Simulation summary

monoclinic Si2Te5 (space group C2/m, monoclinic) by r2SCAN -> ⟨d_NN⟩ (Si site, 3-fold coordination) 2.605 Å
monoclinic Si2PN3 (space group P21, monoclinic) by r2SCAN -> ⟨d_NN⟩ (Si site, 3-fold coordination) 1.795 Å